Calculated properties

formula; system; functional; remark; initial-state Ga 1s binding energy relative to the average for gallium in the defect-free film [eV]; change in the atom's initial-state Ga 1s binding energy on introducing the defect [eV]
amorphous InGaZnO4 (a-InGaZnO4); "Ga atom (bonded to 5 O; 3.12 Å from the defect) at an O vacancy holding two H (charge +2; as one H on metal and a hydroxyl; the missing O was bonded to 2 Ga and 1 Zn; nearest metals Ga at 2.0 Å, Zn at 2.1 Å, Ga at 2.5 Å, Ga at 3.1 Å and In at 3.4 Å)"; DFT-r2SCAN; "not checked against measurements; a learned potential made the glass; without the cell's charged background, about 0.2 eV higher per unit of positive charge; with the core hole its sign may differ"; 0.08; 0.06